r2SCAN+rVV10 predicts that InS (indium monosulfide) in #166 (at a temperature of 300 K) has a median speed of the phonons responsible for heat conduction along the hardest heat-flow direction of 1.1 km s⁻¹ and a median relaxation time of heat-carrying phonons along the lowest-κ direction of 83 ps. r2SCAN meta-GGA gives SrNb$_2$O$_6$ (strontium metaniobate) in #12 (at a temperature of 600 K) a median speed of the phonons responsible for heat conduction along the hardest heat-flow direction of 1.9 km s⁻¹ and a median relaxation time of heat-carrying phonons along the lowest-κ direction of 4.7 ps.